Calculated properties

## CdAg2SiTe4 (space group I-42m)
r2SCAN + spin-orbit coupling results
remark: The undoped crystal's own electrons and holes change the coefficient by 10 μV/K or more up to 10¹⁸ per cm³ at 600 K and up to 10¹⁹ at 900 K, and the second set's often at heavier doping and lower temperature too. Those values, of which some even have their sign reversed, hang on the gap, and on giving electrons and holes the same relaxation time. r2SCAN usually makes a gap too narrow. HSE06 gives these bands a gap of 0.90 eV
intrinsic electron or hole concentration at room temperature: 1.3e+14 per cm³
intrinsic electron or hole concentration at 600 K: 7.1e+16 per cm³
intrinsic electron or hole concentration at 900 K: 1e+18 per cm³